Calculated properties

According to DFT (PBEsol), MgTlAlTe4 (I-4) has a bulk modulus of 27 GPa.

According to PET-OMat-S (machine-learned potential), monoclinic Ru3Al5 (C2/m) has a bulk modulus of 167 GPa.

At the DFT (PBEsol) level, cubic Pt7Sn (Fm-3m) shows a bulk modulus of 258 GPa.

At the PET-OMat-S (machine-learned potential) level, hexagonal Li2Ba2AsBi (P-6m2) shows a bulk modulus of 30 GPa.

At the MACE-MPA-0 (machine-learned potential) level, trigonal NaMnVF6 (P312) shows a bulk modulus of 39 GPa.

According to PET-OMAD-S (machine-learned potential), orthorhombic Au2SiS2Se (Imm2) has a bulk modulus of 72 GPa.

According to PET-OMAD-S (machine-learned potential), hexagonal Sc4InC2Pb (P-6m2) has a bulk modulus of 78 GPa.

At the r2SCAN meta-GGA level, hexagonal SrAg2Ga3 (P6/mmm) shows a bulk modulus of 67 GPa.

According to SevenNet-0 (machine-learned potential), trigonal Al3Ga3N5As (P3m1) has a bulk modulus of 78 GPa.

According to PET-OMat-S (machine-learned potential), Nb2Ti3N5 (P-6m2) has a bulk modulus of 275 GPa.

According to MACE-MPA-0 (machine-learned potential), triclinic MgGe2O5 (P-1) has a bulk modulus of 138 GPa.

At the HSE06 hybrid DFT level, L12 Pt3Ge shows a bulk modulus of 235 GPa.

According to DFT (PBEsol), TaCu3 (Pmmn) has a bulk modulus of 193 GPa.

At the PET-MAD-S 1.6 (machine-learned potential) level, cubic WC shows a bulk modulus of 337 GPa. When WC (α-WC, P-6m2) is measured, the bulk modulus is 443 GPa.

According to PET-MAD-S 1.6 (machine-learned potential), rhombohedral Ti2BiAs (R-3m) (on the lattice of Zr2BiAs) has a bulk modulus of 51 GPa.

According to DFT (PBEsol), cubic Sr3SnSe (Pm-3m) has a bulk modulus of 31 GPa.